{"formula": "polar orthorhombic (Pca21) Hf0.5Zr0.5O2 with Sn on 6.25% of the cation sites", "case": "(111) film at +2% biaxial strain, one quasi-random Hf15Zr15Sn2O64 cell, single domain, axis 1 the long one and 3 along the polarization as counted from fluorite", "xc": "r2SCAN+rVV10", "clamped-ion piezoelectric constant e33 [C/m²]": 0.59, "internal-strain part of the piezoelectric constant e33 [C/m²]": -2.62, "clamped-ion elastic constant C33 [GPa]": 423}